Simulation summary

AuSbS3 (space group P2_1/c) by r2SCAN+rVV10 → occupation n_5d per Au atom 9.1, gold 5d band centre (filled states only, valence band top at zero) -4.42 eV, occupation n_5s per Sb atom 1.8, antimony 5s band centre (filled states only, valence band top at zero) -8.13 eV, occupation n_5p per Sb atom 2.4, occupation n_3p per S atom 4.6
Mg5Pd4Pt (space group P4/mmm) by r2SCAN meta-GGA → occupation n_4d per Pd atom 9.7, Pd 4d-band center vs. E_F (occupied states) -3.27 eV, occupation n_5d per Pt atom 9.4, Pt 5d-band center vs. E_F (occupied states) -3.39 eV
Hf6Fe5Ni (space group Immm) by r2SCAN meta-GGA → occupation n_5d per Hf atom 3.1, Hf 5d-band center vs. E_F (occupied states) -2.52 eV, occupation n_3d per Fe atom 6.9, Fe 3d-band center vs. E_F (occupied states) -1.74 eV, occupation n_3d per Ni atom 8.7, Ni 3d-band center vs. E_F (occupied states) -2.70 eV
V3CoRh2 (space group Cmmm) by r2SCAN meta-GGA → occupation n_3d per V atom 3.9, V 3d-band center vs. E_F (occupied states) -2.01 eV, occupation n_3d per Co atom 7.8, Co 3d-band center vs. E_F (occupied states) -2.33 eV, occupation n_4d per Rh atom 8.2, Rh 4d-band center vs. E_F (occupied states) -3.34 eV
La2Au4Ge3Sb (space group P-4m2) by r2SCAN meta-GGA → occupation n_4s per Ge atom 1.6, Ge 4s-band center vs. E_F (occupied states) -8.65 eV, occupation n_4p per Ge atom 3.0, Ge 4p-band center vs. E_F (occupied states) -3.43 eV, occupation n_5s per Sb atom 1.7, Sb 5s-band center vs. E_F (occupied states) -9.70 eV
La2PdAl2 (space group C2/m) by r2SCAN meta-GGA → occupation n_3p per Al atom 2.1, Al 3p-band center vs. E_F (occupied states) -1.95 eV
Pd4Cu5Sb (space group P-1) by r2SCAN meta-GGA → occupation n_5p per Sb atom 3.4, Sb 5p-band center vs. E_F (occupied states) -5.03 eV
La2RhSi3 (space group Fmmm) by r2SCAN meta-GGA → occupation n_5d per La atom 2.1, La 5d-band center vs. E_F (occupied states) -2.44 eV, occupation n_4f per La atom 0.2, La 4f-band center vs. E_F (occupied states) -1.69 eV, occupation n_4d per Rh atom 8.4, Rh 4d-band center vs. E_F (occupied states) -2.44 eV
RaAl2(CO3)2(OH)4·3H2O (space group P-1) by r2SCAN+rVV10 → occupation n_3p per Al atom 0.7, aluminum 3p band centre (filled states only, valence band top at zero) -4.82 eV, occupation n_1s per H atom 0.4, hydrogen 1s band centre (filled states only, valence band top at zero) -6.29 eV, occupation n_2p per C atom 1.4, carbon 2p band centre (filled states only, valence band top at zero) -5.52 eV
C9H12N4O4S (space group P-1) by r2SCAN+rVV10 → occupation n_2p per C atom 2.5, carbon 2p band centre (filled states only, valence band top at zero) -5.67 eV, occupation n_1s per H atom 0.6, hydrogen 1s band centre (filled states only, valence band top at zero) -6.13 eV, occupation n_2p per O atom 4.4, oxygen 2p band centre (filled states only, valence band top at zero) -4.49 eV
Cr9Ru4 (space group R-3m) by r2SCAN meta-GGA → occupation n_3d per Cr atom 5.1, Cr 3d-band center vs. E_F (occupied states) -2.31 eV, occupation n_4d per Ru atom 7.2, Ru 4d-band center vs. E_F (occupied states) -3.03 eV
CuAl2 (copper dialuminide) (space group I4_1/amd) by r2SCAN meta-GGA → occupation n_3d per Cu atom 9.7, Cu 3d-band center vs. E_F (occupied states) -4.11 eV, occupation n_3p per Al atom 2.3, Al 3p-band center vs. E_F (occupied states) -4.07 eV
Fe2MnGa (space group I4/mmm) by r2SCAN meta-GGA → occupation n_4p per Ga atom 2.8, Ga 4p-band center vs. E_F (occupied states) -3.77 eV
Nb12Sn3Ge (space group Pmmm) by r2SCAN meta-GGA → occupation n_4s per Ge atom 1.2, Ge 4s-band center vs. E_F (occupied states) -9.20 eV, occupation n_4p per Ge atom 2.9, Ge 4p-band center vs. E_F (occupied states) -3.30 eV
LaGaSe2 (space group C2) by r2SCAN+rVV10 → occupation n_5d per La atom 1.9, occupation n_4f per La atom 0.2, lanthanum 4f band centre (filled states only, valence band top at zero) -1.79 eV, occupation n_4s per Ga atom 1.4, gallium 4s band centre (filled states only, valence band top at zero) -4.93 eV, occupation n_4p per Ga atom 1.5
SrPdGe2 (space group R-3m) by r2SCAN meta-GGA → occupation n_4d per Pd atom 9.3, Pd 4d-band center vs. E_F (occupied states) -3.63 eV, occupation n_4s per Ge atom 1.6, Ge 4s-band center vs. E_F (occupied states) -8.45 eV, occupation n_4p per Ge atom 3.0, Ge 4p-band center vs. E_F (occupied states) -2.87 eV